Calculated properties

We ran PBEsol on HSE06 geometries on Pt on Zn's site in wurtzite ZnO (P63mc) (charge +2, spin 1, about C3v symmetry, nucleus: Zn with 4 O at 1.92 to 2.07 Å, 3.04 Å from the atom with the most spin, mean of 3 alike) (remark: the ground state is unsure) and found that its quadrupole coupling eQVzz/h of ⁶⁷Zn is 29.2 MHz and its net spin on the atom (in its Voronoi cell) is 0.001 electrons.

We ran DD-PBE0 on HSE06 geometries on an interstitial hydrogen atom complexed with antisite zinc on the gallium sublattice (H_i–Zn_Ga) in InGaZnO4 (P2/m, #10) (Ga and Zn ordered in rows, charge +1, spin 1/2, about C1 symmetry, nucleus: Zn with 4 O at 1.93 to 1.99 Å, 2.48 Å from the atom with the most spin) and found that its quadrupole coupling eQVzz/h of ⁶⁷Zn is -7.33 MHz and its net spin on the atom (in its Voronoi cell) is 0.013 electrons.